Calculated properties

Formula & Symmetry & System & Functional & Remark & Result \\
\hline
RbCl2 & No. 139 & - & r²SCAN+D3(BJ) & - & electron effective mass m* 1.43 m_e \\
Rb2SnBr2I2 & No. 139 & - & PET-OMAD-S (machine-learned potential) & - & isotropic shear modulus μ (Hill approximation) 4.99 GPa; modulus of elasticity (Hill average) 13.31 GPa; elastic stiffness constant C11 36.16 GPa; elastic stiffness constant C12 4.53 GPa; elastic stiffness constant C13 4.54 GPa; elastic stiffness constant C33 23.50 GPa \\
RbHg2InTe4 & I222 & - & rSCAN & - & electron effective mass m* 0.26 m_e \\
Zn2Al3 & No. 164 & with the lattice vectors of Au2Al3 & optB86b-vdW & doubtful & density of electronic states g(E) within roughly 0.2 eV on either side of the Fermi level 0.443 states/eV per atom \\
VBO3 & No. 148 & - & TPSS & not the ground state & electron effective mass m* 3.62 m_e \\
Co3Cu5 & No. 123 & - & PBEsol & doubtful & lattice parameter c 14.72 Å \\
Ni2Cu3Pt3Al2 & Pm & on the lattice of Ni2Cu3Ag3Al2 & r²SCAN & - & net magnetic moment μ 0.19 μ_B/atom \\
Ti8C2N3 & No. 12 & (001) in-plane biaxial strain of +0.75% & PBEsol & - & V/N 11.7 Å^3/atom \\
Mg5BeNiS8 & No. 71 & - & PBEsol & - & Debye temperature from elastic wave velocities 502.6 K \\
GeV2C2Sn & No. 119 & - & HSE06 & - & density of electronic states g(E) within roughly 0.2 eV on either side of the Fermi level 0.260 states/eV per atom; electron spin polarization in an energy window around E_F 60.84 %; largest atomic spin magnetic moment 1.593 μB \\
Sc5CoGa4 & No. 123 & under biaxial strain of -3% in the (001) plane, other dimensions fixed & LDA & - & net magnetic moment μ 0.03 μ_B/atom \\
NbMoSiC3 & No. 156 & - & PBEsol & - & density of electronic states g(E) within roughly 0.4 eV on either side of the Fermi level 0.360 states/eV per atom \\